Calculated properties

Task: estimate the r2SCAN meta-GGA result for Pb4S7O (space group R3, no. 146).
Answer: heat of formation -0.36 eV/atom